Computed values

formula; symmetry; case; theory; remark; result
MnPt6Zn5; Cmmm; -; r2SCAN; not the ground state; volume 14.3 Å³/atom
(11-20) AlTi4SiN2 surface; P-6m2; 5.9 Å film; r2SCAN+D3(BJ); -; density of states within about 0.2 eV of the Fermi level 0.537 states/eV per atom
BaSc2As2; I4/mmm; (101) surface, 8.3 Å film; r2SCAN; -; surface energy 0.86 J/m2
GaIn3Sc2N6; P3m1; Ga_Sc^{×} defect (site 1 of 2), 36-atom cell; MGGAC; -; "calculated widest gap near the Fermi level 2.052 eV; calculated gap between filled and empty levels 2.052 eV"
Ta2Si; I4/mcm; Mg_Si defect, 25% Mg; LDA; -; density of states within about 0.4 eV of the Fermi level 0.639 states/eV per atom
beta-Nb2C; -; B_C defect (site 1 of 2), 16.7% B; PBEsol+DMFT; -; "largest lasting moment of a d shell in the paramagnet 0.045 μB; largest instantaneous moment of a d shell 1.696 μB"
(1 1 0) MoTa3Si2 surface; Fmm2; 4.3 Å film; PET-OMat-S (machine-learned potential); -; surface energy 2.26 J/m2
Sc3NdO8; Cm; -; GAM; -; largest spin moment on one atom 3.120 μB